Relaxed structures from a DFT study of the reaction N (adatom) + Si (top layer) → N (top layer) + Si (adatom) (incorporation of an adatom) on clean Si(001)-2×1, strained by +3.0% in its plane

They can include metastable forms and reference structures, such as a clean host or a free molecule. Learned potentials proposed many of the starting structures, and made any amorphous part.

A slab (H32NSi112, net moment 1 μB), relaxed in r2SCAN+rVV10 with the first 64 atoms held:
145
Lattice="15.836 0 0 0 15.836 0 0 0 22.5" pbc="T T F"
H 1.98 0.826 6
H 5.939 0.826 6
H 9.898 0.826 6
H 13.857 0.826 6
H 1.98 3.134 6
H 5.939 3.134 6
H 9.898 3.134 6
H 13.857 3.134 6
H 1.98 4.785 6
H 5.939 4.785 6
H 9.898 4.785 6
H 13.857 4.785 6
H 1.98 7.093 6
H 5.939 7.093 6
H 9.898 7.093 6
H 13.857 7.093 6
H 1.98 8.743 6
H 5.939 8.743 6
H 9.898 8.743 6
H 13.857 8.743 6
H 1.98 11.052 6
H 5.939 11.052 6
H 9.898 11.052 6
H 13.857 11.052 6
H 1.98 12.703 6
H 5.939 12.703 6
H 9.898 12.703 6
H 13.857 12.703 6
H 1.98 15.011 6
H 5.939 15.011 6
H 9.898 15.011 6
H 13.857 15.011 6
Si 1.98 1.98 6.943
Si 5.939 1.98 6.943
Si 9.898 1.98 6.943
Si 13.857 1.98 6.943
Si 1.98 5.939 6.943
Si 5.939 5.939 6.943
Si 9.898 5.939 6.943
Si 13.857 5.939 6.943
Si 1.98 9.898 6.943
Si 5.939 9.898 6.943
Si 9.898 9.898 6.943
Si 13.857 9.898 6.943
Si 1.98 13.857 6.943
Si 5.939 13.857 6.943
Si 9.898 13.857 6.943
Si 13.857 13.857 6.943
Si 0 1.98 8.273
Si 3.959 1.98 8.273
Si 7.918 1.98 8.273
Si 11.877 1.98 8.273
Si 0 5.939 8.273
Si 3.959 5.939 8.273
Si 7.918 5.939 8.273
Si 11.877 5.939 8.273
Si 0 9.898 8.273
Si 3.959 9.898 8.273
Si 7.918 9.898 8.273
Si 11.877 9.898 8.273
Si 0 13.857 8.273
Si 3.959 13.857 8.273
Si 7.918 13.857 8.273
Si 11.877 13.857 8.273
Si 3.999 0.001 9.6
Si 3.99 3.971 9.624
Si 7.881 3.964 9.61
Si 11.895 3.961 9.604
Si 15.771 3.969 9.611
Si 3.982 7.916 9.573
Si 7.882 7.916 9.567
Si 11.936 7.917 9.567
Si 15.83 7.908 9.588
Si 3.999 11.868 9.615
Si 7.877 11.877 9.601
Si 11.905 11.879 9.59
Si 15.82 11.885 9.584
Si 7.908 15.829 9.618
Si 11.893 15.832 9.625
Si 15.799 15.834 9.618
Si 9.912 7.917 10.746
Si 1.991 0.01 10.84
Si 9.891 3.943 10.846
Si 1.948 3.966 10.83
Si 1.999 7.904 10.836
Si 1.978 11.874 10.84
Si 9.89 11.886 10.819
Si 9.9 15.794 10.912
Si 5.952 0.006 11.022
Si 5.921 7.912 10.962
Si 13.887 7.901 10.982
Si 13.871 11.899 10.977
Si 13.839 0.001 11.059
Si 5.953 3.993 11.07
Si 13.813 3.991 11.061
Si 5.951 11.848 11.063
Si 9.916 5.956 12.035
Si 9.892 9.883 12.005
Si 1.966 1.991 12.114
Si 1.967 5.934 12.125
Si 2.007 9.892 12.115
Si 1.992 13.855 12.119
Si 9.881 1.977 12.161
Si 9.898 13.795 12.201
Si 13.902 9.899 12.275
Si 5.929 1.987 12.417
Si 13.847 2.002 12.435
Si 5.96 6.028 12.433
Si 5.961 9.803 12.41
Si 13.821 13.826 12.431
Si 5.925 13.86 12.405
Si 13.809 6 12.462
Si 11.808 9.84 13.396
Si 8.143 6.303 13.537
Si 8.124 9.551 13.518
Si 3.826 1.912 13.616
Si 8.014 2.046 13.636
Si 11.743 2.001 13.642
Si 0.117 2.111 13.64
Si 0.1 5.837 13.644
Si 3.838 6.048 13.631
Si 3.856 9.768 13.617
Si 0.101 9.904 13.569
Si 7.986 13.736 13.637
Si 0.102 13.834 13.589
Si 3.84 13.959 13.616
Si 11.64 6.1 13.656
Si 11.746 13.706 13.732
N 8.705 7.935 14.143
Si 1.013 0.051 14.31
Si 2.946 3.981 14.316
Si 1.023 7.875 14.32
Si 3.154 11.864 14.418
Si 8.711 4.164 14.549
Si 10.972 4.04 14.579
Si 10.466 8.059 14.571
Si 8.611 11.643 14.641
Si 0.867 11.863 14.63
Si 8.733 15.798 14.568
Si 11.001 15.79 14.583
Si 10.948 11.643 14.744
Si 3.234 0.019 14.949
Si 0.716 3.974 15.024
Si 3.24 7.913 14.997
Si 11.747 9.621 15.773

A slab (H32NSi112, net moment 1 μB), relaxed in r2SCAN+rVV10 with the first 64 atoms held:
145
Lattice="15.836 0 0 0 15.836 0 0 0 22.5" pbc="T T F"
H 1.98 0.826 6
H 5.939 0.826 6
H 9.898 0.826 6
H 13.857 0.826 6
H 1.98 3.134 6
H 5.939 3.134 6
H 9.898 3.134 6
H 13.857 3.134 6
H 1.98 4.785 6
H 5.939 4.785 6
H 9.898 4.785 6
H 13.857 4.785 6
H 1.98 7.093 6
H 5.939 7.093 6
H 9.898 7.093 6
H 13.857 7.093 6
H 1.98 8.743 6
H 5.939 8.743 6
H 9.898 8.743 6
H 13.857 8.743 6
H 1.98 11.052 6
H 5.939 11.052 6
H 9.898 11.052 6
H 13.857 11.052 6
H 1.98 12.703 6
H 5.939 12.703 6
H 9.898 12.703 6
H 13.857 12.703 6
H 1.98 15.011 6
H 5.939 15.011 6
H 9.898 15.011 6
H 13.857 15.011 6
Si 1.98 1.98 6.943
Si 5.939 1.98 6.943
Si 9.898 1.98 6.943
Si 13.857 1.98 6.943
Si 1.98 5.939 6.943
Si 5.939 5.939 6.943
Si 9.898 5.939 6.943
Si 13.857 5.939 6.943
Si 1.98 9.898 6.943
Si 5.939 9.898 6.943
Si 9.898 9.898 6.943
Si 13.857 9.898 6.943
Si 1.98 13.857 6.943
Si 5.939 13.857 6.943
Si 9.898 13.857 6.943
Si 13.857 13.857 6.943
Si 0 1.98 8.273
Si 3.959 1.98 8.273
Si 7.918 1.98 8.273
Si 11.877 1.98 8.273
Si 0 5.939 8.273
Si 3.959 5.939 8.273
Si 7.918 5.939 8.273
Si 11.877 5.939 8.273
Si 0 9.898 8.273
Si 3.959 9.898 8.273
Si 7.918 9.898 8.273
Si 11.877 9.898 8.273
Si 0 13.857 8.273
Si 3.959 13.857 8.273
Si 7.918 13.857 8.273
Si 11.877 13.857 8.273
Si 4.002 0.002 9.602
Si 11.906 0 9.614
Si 15.809 0.001 9.609
Si 3.986 3.965 9.611
Si 7.887 3.968 9.613
Si 11.891 3.96 9.607
Si 15.788 3.955 9.59
Si 3.985 7.917 9.574
Si 7.897 7.919 9.585
Si 11.941 7.917 9.578
Si 15.825 7.914 9.592
Si 3.984 11.873 9.608
Si 7.875 11.87 9.608
Si 11.893 11.878 9.602
Si 15.798 11.879 9.597
Si 7.899 15.834 9.607
Si 1.994 0.01 10.84
Si 1.953 3.96 10.822
Si 1.998 7.905 10.833
Si 9.932 7.922 10.787
Si 1.965 11.876 10.84
Si 9.883 11.863 10.847
Si 9.888 3.987 10.87
Si 9.9 15.83 10.871
Si 5.956 0.012 11.027
Si 13.858 0.005 11.04
Si 13.843 3.941 11.012
Si 5.94 3.982 11.043
Si 5.922 7.911 10.969
Si 13.888 7.891 10.999
Si 5.93 11.869 11.046
Si 13.843 11.879 11.013
Si 1.97 1.99 12.113
Si 9.896 1.997 12.143
Si 1.981 5.929 12.114
Si 9.955 5.994 12.117
Si 1.99 9.893 12.11
Si 9.92 9.872 12.098
Si 1.989 13.856 12.12
Si 9.876 13.829 12.157
Si 13.857 9.877 12.348
Si 5.936 1.999 12.415
Si 13.848 1.984 12.431
Si 13.882 5.913 12.379
Si 5.94 5.99 12.405
Si 5.895 9.841 12.382
Si 5.93 13.87 12.408
Si 13.824 13.851 12.412
Si 8.076 6.253 13.532
Si 8.026 9.616 13.502
Si 3.833 1.912 13.613
Si 11.735 1.923 13.641
Si 0.119 2.105 13.635
Si 8.022 2.124 13.641
Si 0.122 5.812 13.623
Si 3.84 6.036 13.622
Si 11.818 6.025 13.616
Si 3.824 9.771 13.618
Si 11.803 9.751 13.629
Si 0.095 9.895 13.574
Si 0.096 13.841 13.59
Si 3.839 13.959 13.616
Si 7.994 13.779 13.65
Si 11.737 13.904 13.666
N 8.358 7.923 14.191
Si 8.906 0.024 14.335
Si 1.021 0.05 14.31
Si 2.945 3.974 14.316
Si 1.025 7.858 14.307
Si 10.939 11.793 14.357
Si 3.147 11.868 14.431
Si 11.005 4.003 14.483
Si 8.668 11.66 14.642
Si 0.859 11.864 14.621
Si 8.733 4.188 14.653
Si 3.242 0.019 14.947
Si 11.128 0.003 14.932
Si 9.84 8.512 14.889
Si 0.716 3.964 15.026
Si 3.241 7.9 14.993
Si 12.012 7.835 15.183

A slab (H32NSi112, net moment 1 μB), relaxed in r2SCAN+rVV10 with the first 64 atoms held:
145
Lattice="15.836 0 0 0 15.836 0 0 0 22.5" pbc="T T F"
H 1.98 0.826 6
H 5.939 0.826 6
H 9.898 0.826 6
H 13.857 0.826 6
H 1.98 3.134 6
H 5.939 3.134 6
H 9.898 3.134 6
H 13.857 3.134 6
H 1.98 4.785 6
H 5.939 4.785 6
H 9.898 4.785 6
H 13.857 4.785 6
H 1.98 7.093 6
H 5.939 7.093 6
H 9.898 7.093 6
H 13.857 7.093 6
H 1.98 8.743 6
H 5.939 8.743 6
H 9.898 8.743 6
H 13.857 8.743 6
H 1.98 11.052 6
H 5.939 11.052 6
H 9.898 11.052 6
H 13.857 11.052 6
H 1.98 12.703 6
H 5.939 12.703 6
H 9.898 12.703 6
H 13.857 12.703 6
H 1.98 15.011 6
H 5.939 15.011 6
H 9.898 15.011 6
H 13.857 15.011 6
Si 1.98 1.98 6.943
Si 5.939 1.98 6.943
Si 9.898 1.98 6.943
Si 13.857 1.98 6.943
Si 1.98 5.939 6.943
Si 5.939 5.939 6.943
Si 9.898 5.939 6.943
Si 13.857 5.939 6.943
Si 1.98 9.898 6.943
Si 5.939 9.898 6.943
Si 9.898 9.898 6.943
Si 13.857 9.898 6.943
Si 1.98 13.857 6.943
Si 5.939 13.857 6.943
Si 9.898 13.857 6.943
Si 13.857 13.857 6.943
Si 0 1.98 8.273
Si 3.959 1.98 8.273
Si 7.918 1.98 8.273
Si 11.877 1.98 8.273
Si 0 5.939 8.273
Si 3.959 5.939 8.273
Si 7.918 5.939 8.273
Si 11.877 5.939 8.273
Si 0 9.898 8.273
Si 3.959 9.898 8.273
Si 7.918 9.898 8.273
Si 11.877 9.898 8.273
Si 0 13.857 8.273
Si 3.959 13.857 8.273
Si 7.918 13.857 8.273
Si 11.877 13.857 8.273
Si 11.888 0 9.614
Si 4.008 3.977 9.624
Si 7.88 3.964 9.605
Si 11.919 3.956 9.597
Si 15.825 3.973 9.624
Si 3.961 7.918 9.579
Si 7.883 7.907 9.552
Si 11.916 7.916 9.566
Si 15.789 7.919 9.596
Si 4.001 11.864 9.612
Si 7.902 11.886 9.577
Si 11.916 11.882 9.591
Si 15.801 11.872 9.605
Si 3.983 15.831 9.616
Si 7.874 15.834 9.615
Si 15.809 15.827 9.623
Si 9.894 7.915 10.747
Si 9.901 3.924 10.814
Si 1.956 7.925 10.833
Si 1.979 11.867 10.842
Si 9.904 11.915 10.81
Si 9.874 0.001 10.867
Si 2.01 3.996 10.883
Si 5.932 7.888 10.932
Si 1.986 15.804 10.883
Si 13.839 -0.001 11.037
Si 13.857 3.974 11.038
Si 13.832 7.916 11.01
Si 5.991 11.864 11.009
Si 13.844 11.867 11.031
Si 5.963 4.006 11.078
Si 5.925 15.829 11.056
Si 9.916 5.925 11.997
Si 9.91 9.911 11.986
Si 2.006 1.981 12.132
Si 9.891 1.98 12.148
Si 1.922 9.892 12.108
Si 9.888 13.858 12.144
Si 2.017 5.993 12.175
Si 2 13.808 12.178
Si 6.049 9.817 12.284
Si 5.931 2.003 12.428
Si 13.843 1.992 12.414
Si 13.799 5.97 12.42
Si 13.769 9.869 12.4
Si 5.93 13.814 12.432
Si 13.83 13.844 12.415
Si 5.962 6.044 12.463
Si 3.947 9.865 13.371
Si 8.161 6.303 13.532
Si 8.156 9.54 13.518
Si 0.119 1.951 13.6
Si 3.838 2.06 13.643
Si 8.022 2.058 13.63
Si 11.748 2.072 13.631
Si 11.655 5.931 13.595
Si 0.075 6.007 13.611
Si 0.033 9.888 13.572
Si 11.642 9.91 13.585
Si 0.093 13.841 13.618
Si 8.021 13.78 13.626
Si 11.738 13.766 13.631
Si 3.849 6.04 13.724
Si 3.856 13.709 13.703
N 8.794 7.924 14.091
Si 1.029 3.995 14.341
Si 8.912 11.661 14.344
Si 8.923 4.175 14.351
Si 10.59 7.922 14.378
Si 11.038 0.002 14.491
Si 3.103 15.809 14.504
Si 8.756 0.001 14.59
Si 0.755 7.97 14.713
Si 0.743 11.836 14.663
Si 0.824 15.814 14.686
Si 3.13 8.09 14.813
Si 3.116 11.67 14.793
Si 3.246 4.019 14.876
Si 11.142 4.014 14.891
Si 11.129 11.822 14.885
Si 4.36 9.893 15.753

A slab (H32NSi112, net moment 1 μB), relaxed in r2SCAN+rVV10 with the first 64 atoms held:
145
Lattice="15.836 0 0 0 15.836 0 0 0 22.5" pbc="T T F"
H 1.98 0.826 6
H 5.939 0.826 6
H 9.898 0.826 6
H 13.857 0.826 6
H 1.98 3.134 6
H 5.939 3.134 6
H 9.898 3.134 6
H 13.857 3.134 6
H 1.98 4.785 6
H 5.939 4.785 6
H 9.898 4.785 6
H 13.857 4.785 6
H 1.98 7.093 6
H 5.939 7.093 6
H 9.898 7.093 6
H 13.857 7.093 6
H 1.98 8.743 6
H 5.939 8.743 6
H 9.898 8.743 6
H 13.857 8.743 6
H 1.98 11.052 6
H 5.939 11.052 6
H 9.898 11.052 6
H 13.857 11.052 6
H 1.98 12.703 6
H 5.939 12.703 6
H 9.898 12.703 6
H 13.857 12.703 6
H 1.98 15.011 6
H 5.939 15.011 6
H 9.898 15.011 6
H 13.857 15.011 6
Si 1.98 1.98 6.943
Si 5.939 1.98 6.943
Si 9.898 1.98 6.943
Si 13.857 1.98 6.943
Si 1.98 5.939 6.943
Si 5.939 5.939 6.943
Si 9.898 5.939 6.943
Si 13.857 5.939 6.943
Si 1.98 9.898 6.943
Si 5.939 9.898 6.943
Si 9.898 9.898 6.943
Si 13.857 9.898 6.943
Si 1.98 13.857 6.943
Si 5.939 13.857 6.943
Si 9.898 13.857 6.943
Si 13.857 13.857 6.943
Si 0 1.98 8.273
Si 3.959 1.98 8.273
Si 7.918 1.98 8.273
Si 11.877 1.98 8.273
Si 0 5.939 8.273
Si 3.959 5.939 8.273
Si 7.918 5.939 8.273
Si 11.877 5.939 8.273
Si 0 9.898 8.273
Si 3.959 9.898 8.273
Si 7.918 9.898 8.273
Si 11.877 9.898 8.273
Si 0 13.857 8.273
Si 3.959 13.857 8.273
Si 7.918 13.857 8.273
Si 11.877 13.857 8.273
Si 7.887 0.001 9.604
Si 3.994 3.981 9.631
Si 7.89 3.959 9.596
Si 11.933 3.959 9.608
Si 15.815 3.971 9.618
Si 3.97 7.917 9.584
Si 7.873 7.915 9.567
Si 11.904 7.908 9.555
Si 15.801 7.92 9.598
Si 4.015 11.865 9.609
Si 7.894 11.879 9.588
Si 11.907 11.891 9.579
Si 15.812 11.871 9.602
Si 3.969 15.828 9.622
Si 11.897 15.832 9.623
Si 15.791 15.83 9.614
Si 9.908 3.917 10.812
Si 1.974 7.924 10.842
Si 9.894 7.916 10.754
Si 2.001 11.866 10.833
Si 9.904 11.923 10.808
Si 9.879 0.001 10.869
Si 1.979 3.997 10.886
Si 1.95 15.804 10.878
Si 5.94 0.002 11.027
Si 5.923 7.911 10.971
Si 13.822 7.895 10.975
Si 5.987 11.847 11.038
Si 13.839 11.892 10.996
Si 5.974 3.994 11.055
Si 13.876 3.979 11.066
Si 13.848 15.822 11.06
Si 9.925 5.916 11.992
Si 9.929 9.922 11.983
Si 1.956 1.982 12.13
Si 2.047 9.898 12.108
Si 9.901 13.862 12.15
Si 9.899 1.975 12.151
Si 1.967 5.991 12.187
Si 1.946 13.805 12.166
Si 13.76 9.873 12.282
Si 5.943 1.997 12.408
Si 13.855 1.983 12.433
Si 6 6.017 12.43
Si 6.039 9.82 12.395
Si 5.965 13.839 12.394
Si 13.832 5.995 12.452
Si 13.867 13.823 12.45
Si 0.024 9.897 13.368
Si 8.184 6.285 13.541
Si 8.195 9.551 13.533
Si 0.119 1.899 13.642
Si 3.837 2.04 13.601
Si 8.027 2.053 13.628
Si 11.755 2.078 13.635
Si 11.673 5.89 13.591
Si 3.88 5.951 13.628
Si 3.939 9.88 13.571
Si 11.687 9.945 13.57
Si 11.759 13.749 13.632
Si 3.876 13.792 13.598
Si 8.035 13.781 13.628
Si 0.094 6.103 13.717
Si 0.126 13.777 13.716
N 8.843 7.92 14.088
Si 10.641 7.921 14.196
Si 8.947 4.161 14.333
Si 8.961 11.671 14.323
Si 2.947 15.817 14.331
Si 0.93 3.997 14.405
Si 11.032 15.831 14.427
Si 8.755 0 14.611
Si 3.221 7.949 14.674
Si 3.21 11.817 14.688
Si 3.185 3.991 14.764
Si 0.853 8.124 14.819
Si 0.83 11.704 14.785
Si 11.177 11.821 14.942
Si 0.736 15.786 14.879
Si 11.162 4.003 14.952
Si 15.434 9.911 15.748

A slab (H32NSi112, net moment 1 μB), relaxed in r2SCAN+rVV10 with the first 64 atoms held:
145
Lattice="15.836 0 0 0 15.836 0 0 0 22.5" pbc="T T F"
H 1.98 0.826 6
H 5.939 0.826 6
H 9.898 0.826 6
H 13.857 0.826 6
H 1.98 3.134 6
H 5.939 3.134 6
H 9.898 3.134 6
H 13.857 3.134 6
H 1.98 4.785 6
H 5.939 4.785 6
H 9.898 4.785 6
H 13.857 4.785 6
H 1.98 7.093 6
H 5.939 7.093 6
H 9.898 7.093 6
H 13.857 7.093 6
H 1.98 8.743 6
H 5.939 8.743 6
H 9.898 8.743 6
H 13.857 8.743 6
H 1.98 11.052 6
H 5.939 11.052 6
H 9.898 11.052 6
H 13.857 11.052 6
H 1.98 12.703 6
H 5.939 12.703 6
H 9.898 12.703 6
H 13.857 12.703 6
H 1.98 15.011 6
H 5.939 15.011 6
H 9.898 15.011 6
H 13.857 15.011 6
Si 1.98 1.98 6.943
Si 5.939 1.98 6.943
Si 9.898 1.98 6.943
Si 13.857 1.98 6.943
Si 1.98 5.939 6.943
Si 5.939 5.939 6.943
Si 9.898 5.939 6.943
Si 13.857 5.939 6.943
Si 1.98 9.898 6.943
Si 5.939 9.898 6.943
Si 9.898 9.898 6.943
Si 13.857 9.898 6.943
Si 1.98 13.857 6.943
Si 5.939 13.857 6.943
Si 9.898 13.857 6.943
Si 13.857 13.857 6.943
Si 0 1.98 8.273
Si 3.959 1.98 8.273
Si 7.918 1.98 8.273
Si 11.877 1.98 8.273
Si 0 5.939 8.273
Si 3.959 5.939 8.273
Si 7.918 5.939 8.273
Si 11.877 5.939 8.273
Si 0 9.898 8.273
Si 3.959 9.898 8.273
Si 7.918 9.898 8.273
Si 11.877 9.898 8.273
Si 0 13.857 8.273
Si 3.959 13.857 8.273
Si 7.918 13.857 8.273
Si 11.877 13.857 8.273
Si 4.005 0.002 9.596
Si 7.902 0.001 9.599
Si 11.942 0.004 9.585
Si 15.825 0.002 9.601
Si 11.926 3.945 9.58
Si 3.988 3.963 9.607
Si 7.87 3.958 9.595
Si 15.787 3.961 9.601
Si 4.011 7.922 9.611
Si 7.891 7.917 9.6
Si 11.912 7.925 9.603
Si 15.816 7.914 9.607
Si 3.969 11.878 9.602
Si 7.855 11.875 9.601
Si 11.878 11.872 9.613
Si 15.787 11.878 9.598
Si 2.004 0.013 10.84
Si 9.91 3.885 10.773
Si 1.958 3.965 10.825
Si 2 7.91 10.843
Si 9.9 7.922 10.837
Si 9.848 11.844 10.85
Si 1.954 11.88 10.838
Si 9.939 15.819 10.803
Si 5.954 0.015 11.017
Si 13.882 0.009 11.02
Si 5.934 3.98 11.044
Si 13.837 3.954 11.042
Si 5.966 7.932 11.047
Si 13.86 7.911 11.027
Si 5.906 11.889 11.034
Si 13.834 11.875 11.019
Si 9.954 5.867 11.989
Si 9.909 1.942 12.115
Si 1.977 1.994 12.113
Si 1.987 5.931 12.12
Si 1.972 9.902 12.12
Si 1.994 13.859 12.12
Si 9.903 13.85 12.091
Si 9.789 9.887 12.173
Si 5.937 1.987 12.404
Si 13.863 1.975 12.427
Si 13.866 5.941 12.436
Si 5.997 5.961 12.443
Si 5.92 9.919 12.435
Si 13.793 9.891 12.391
Si 5.938 13.885 12.402
Si 13.835 13.863 12.387
Si 8.212 5.816 13.518
Si 11.766 1.817 13.645
Si 3.839 1.914 13.615
Si 0.128 2.106 13.637
Si 8.03 2.078 13.618
Si 0.135 5.817 13.641
Si 11.734 5.873 13.617
Si 3.863 6.023 13.623
Si 3.821 9.808 13.614
Si 11.686 9.781 13.628
Si 0.069 9.91 13.585
Si 0.094 13.854 13.583
Si 8.046 13.864 13.581
Si 11.752 13.926 13.609
Si 3.845 13.967 13.617
Si 7.969 10.184 13.711
Si 8.947 0.05 14.311
Si 1.029 0.053 14.31
Si 10.799 3.831 14.34
Si 2.948 3.973 14.324
Si 1.021 7.878 14.313
Si 10.836 11.869 14.283
N 8.905 7.194 14.354
Si 3.126 11.888 14.437
Si 10.614 7.737 14.646
Si 0.835 11.881 14.633
Si 3.248 0.023 14.954
Si 8.576 3.949 14.964
Si 0.718 3.961 15.039
Si 3.243 7.912 14.953
Si 8.626 12.06 15.005
Si 11.176 15.789 15.024
Si 8.522 8.531 15.402

A slab (H32NSi112, net moment 1 μB), relaxed in r2SCAN+rVV10 with the first 64 atoms held:
145
Lattice="15.836 0 0 0 15.836 0 0 0 22.5" pbc="T T F"
H 1.98 0.826 6
H 5.939 0.826 6
H 9.898 0.826 6
H 13.857 0.826 6
H 1.98 3.134 6
H 5.939 3.134 6
H 9.898 3.134 6
H 13.857 3.134 6
H 1.98 4.785 6
H 5.939 4.785 6
H 9.898 4.785 6
H 13.857 4.785 6
H 1.98 7.093 6
H 5.939 7.093 6
H 9.898 7.093 6
H 13.857 7.093 6
H 1.98 8.743 6
H 5.939 8.743 6
H 9.898 8.743 6
H 13.857 8.743 6
H 1.98 11.052 6
H 5.939 11.052 6
H 9.898 11.052 6
H 13.857 11.052 6
H 1.98 12.703 6
H 5.939 12.703 6
H 9.898 12.703 6
H 13.857 12.703 6
H 1.98 15.011 6
H 5.939 15.011 6
H 9.898 15.011 6
H 13.857 15.011 6
Si 1.98 1.98 6.943
Si 5.939 1.98 6.943
Si 9.898 1.98 6.943
Si 13.857 1.98 6.943
Si 1.98 5.939 6.943
Si 5.939 5.939 6.943
Si 9.898 5.939 6.943
Si 13.857 5.939 6.943
Si 1.98 9.898 6.943
Si 5.939 9.898 6.943
Si 9.898 9.898 6.943
Si 13.857 9.898 6.943
Si 1.98 13.857 6.943
Si 5.939 13.857 6.943
Si 9.898 13.857 6.943
Si 13.857 13.857 6.943
Si 0 1.98 8.273
Si 3.959 1.98 8.273
Si 7.918 1.98 8.273
Si 11.877 1.98 8.273
Si 0 5.939 8.273
Si 3.959 5.939 8.273
Si 7.918 5.939 8.273
Si 11.877 5.939 8.273
Si 0 9.898 8.273
Si 3.959 9.898 8.273
Si 7.918 9.898 8.273
Si 11.877 9.898 8.273
Si 0 13.857 8.273
Si 3.959 13.857 8.273
Si 7.918 13.857 8.273
Si 11.877 13.857 8.273
Si 7.888 0.002 9.615
Si 11.879 0.003 9.617
Si 4.005 3.971 9.611
Si 7.884 3.958 9.588
Si 11.924 3.957 9.6
Si 15.81 3.965 9.61
Si 3.963 7.918 9.589
Si 7.87 7.92 9.575
Si 11.928 7.921 9.56
Si 15.792 7.916 9.598
Si 4.025 11.865 9.61
Si 7.898 11.875 9.601
Si 11.916 11.878 9.607
Si 15.811 11.871 9.614
Si 3.982 15.833 9.606
Si 15.792 15.834 9.597
Si 9.911 7.925 10.735
Si 9.897 3.932 10.799
Si 1.993 3.964 10.842
Si 1.955 7.926 10.84
Si 2.011 11.869 10.827
Si 9.903 11.906 10.837
Si 1.96 15.824 10.838
Si 9.875 0.03 10.898
Si 5.966 3.986 11.043
Si 13.862 3.968 11.048
Si 5.909 7.92 10.987
Si 13.839 7.915 11.015
Si 5.932 15.824 11.029
Si 13.839 15.825 11.014
Si 5.984 11.843 11.059
Si 13.856 11.859 11.053
Si 9.915 5.938 11.958
Si 9.922 9.897 12.019
Si 1.96 1.98 12.116
Si 1.957 5.941 12.127
Si 1.987 9.9 12.121
Si 1.983 13.843 12.112
Si 9.887 2.027 12.171
Si 9.879 13.863 12.161
Si 5.945 1.987 12.389
Si 13.864 1.962 12.394
Si 5.996 6.007 12.422
Si 13.813 5.97 12.429
Si 5.971 9.819 12.441
Si 13.835 9.856 12.432
Si 5.93 13.837 12.42
Si 13.857 13.853 12.414
Si 8.203 6.264 13.505
Si 8.16 9.522 13.534
Si 0.113 1.875 13.612
Si 3.852 1.996 13.582
Si 11.784 2.029 13.609
Si 8.006 2.132 13.634
Si 3.868 5.942 13.594
Si 0.094 6.049 13.625
Si 11.63 5.967 13.557
Si 0.116 9.803 13.627
Si 11.685 9.836 13.604
Si 3.849 9.992 13.641
Si 3.833 13.726 13.631
Si 8.013 13.825 13.641
Si 11.756 13.847 13.621
Si 0.124 13.927 13.617
N 8.77 7.895 14.104
Si 2.915 7.961 14.331
Si 1.016 11.863 14.317
Si 2.935 15.784 14.304
Si 0.809 3.963 14.429
Si 8.799 11.686 14.419
Si 10.552 7.899 14.512
Si 11.033 0.031 14.617
Si 8.736 0.063 14.61
Si 3.102 3.967 14.635
Si 11.042 11.837 14.633
Si 11.169 3.999 14.79
Si 8.639 4.188 14.751
Si 0.695 7.926 14.986
Si 3.247 11.863 15.019
Si 0.716 15.819 14.95
Si 9.815 3.165 16.455
